Within r²SCAN-D4/SMD//B3LYP-D4, the oxidation of the SiGe model compound SiH2(GeH3)–H at the Si–H bond with HO2⁻ in aqueous solution (microsolvated by 3 additional H2O, c(etchant) = 1 mol/L, oxidation in multiple steps) (remark: this method missed its lab check; the change with temperature is unreliable) is found to have a log10 of the pseudo-first-order Eyring rate constant per bond in s⁻¹ at 80 °C and 1 mol/L etchant of 5.9.
the aqueous cleavage of the Sn-O bond of Sn(CH3)(OH)2-OSn(OH)2CH3 (a cluster model of a tin-oxo resist) by oxalic acid (3 further explicit waters, etchant at 1 mol/L, a path on which the metal first binds the new group) was studied in PBE0-D3(BJ)/SMD//B3LYP-D4 (remark: this method missed its lab check; the change with temperature is unreliable; the metal has fewer neighbors than in many solids, so may react far more easily than its film; the metal may hold too few waters; ωB97M-V's barriers on metals are below measured ones; forms with a further bridge, which can be much lower, were left out), where its log10 of the pseudo-first-order Eyring rate constant per bond in s⁻¹ at 80 °C and 1 mol/L etchant equals 7.6.
Within DLPNO-CCSD(T)/CBS//B3LYP-D4 plus ωB97M-V/SMD solvation, aqueous Si-Ge scission with OH⁻ as the etching species (SiH2(OH)-GeH3 cluster for SiGe) (3 additional explicit water molecules, 1 M etchant, associative mechanism) (remark: this method missed its lab check; the change with temperature is unreliable; ωB97M-V's barriers for Ge and SiGe are far above those from measured etch rates) is found to have a log10 of the pseudo-first-order Eyring rate constant per bond in s⁻¹ at 80 °C and 1 mol/L etchant of 2.3.
Within ωB97M-V/C-PCM//B3LYP-D4, the aqueous cleavage of the Si-O bond of Si(OH)2F-OSiH3 (a cluster model of SiO2) by water (helped by F⁻) (3 further explicit waters, etchant at 1 mol/L, associative path) (remark: this method missed its lab check; the change with temperature is unreliable) is found to have a log10 of the pseudo-first-order Eyring rate constant per bond in s⁻¹ at 80 °C and 1 mol/L etchant of 5.8.
the aqueous cleavage of the Si-H bond of Si(OSiH3)3-H (a cluster model of silicon's native oxide) by two HF (extra explicit H2O: 3, etchant: 1 mol/L, preassociated, mechanism: associative) was studied in LC-ωPBE-D3(BJ)/SMD//B3LYP-D4 (remark: this method missed its lab check; the change with temperature is unreliable), where its log10 of the per-bond transition state theory rate in s⁻¹ at 80 °C with 1 M preformed etchant complex equals -2.8.
Si-F cleavage by H2O(l) in Si(OH)3-F (associative reaction in pure water with 3 more waters included explicitly) was studied in DLPNO-CCSD(T)/CBS//B3LYP-D4 plus ωB97M-V/SMD solvation (remark: this method missed its lab check; the change with temperature is unreliable), where its log10 of the Eyring rate constant per bond (s⁻¹) in pure water at 80 °C equals -1.7 and its log10 of the Eyring rate constant per bond (s⁻¹) in pure water at 160 °C equals -0.7.
Ge-H oxidation of Ge(GeH3)F2-H (Ge cluster model) by CH3COOOH(aq) (oxidation in a single elementary step, 1 molar etchant, 3 more waters included explicitly) was studied in LC-ωPBE-D3(BJ)/SMD//B3LYP-D4 (remark: this method missed its lab check; the change with temperature is unreliable; B3LYP-D4 and ωB97M-V disagree, so the saddle may be misplaced; ωB97M-V's barriers for Ge and SiGe are far above those from measured etch rates), where its log10 of the pseudo-first-order Eyring rate constant per bond in s⁻¹ at 80 °C and 1 mol/L etchant equals -12.5.
the wet-etch step in which HF in water breaks the Si-C bond of the SiCN cluster model Si(NH2)3-CH2SiH3 (3 additional explicit water molecules, 1 M etchant, associative mechanism) was studied in ωB97M-V/C-PCM//B3LYP-D4 (remark: this method missed its lab check; the change with temperature is unreliable; probably overstates the barrier, as another protonated group would leave first), where its log10 of the pseudo-first-order Eyring rate constant per bond in s⁻¹ at 80 °C and 1 mol/L etchant equals -4.8.